Computed values

compound & symmetry & theory & result \\
\hline
Ta3V3CN2 & P3m1 & DFT-r2SCAN & resistivity from phonons at 300 K (in the basal plane) 31.04 μΩ cm; resistivity from phonons at 300 K (along c) 26.48 μΩ cm; electron-phonon coupling constant λ 0.475; electrons' mean free path at 300 K 4.512 nm \\
GeSi3 & Pmma & GFN1-xTB (tight binding) & calculated smallest direct gap 0.398 eV \\
Li$_2$Al$_2$Se$_3$Te & C2, #5 & AM05 & calculated smallest direct gap 2.666 eV \\
TaNbVN3 & Cm & PET-OMAD-S (machine-learned potential) & energy of formation -1.34 eV/atom \\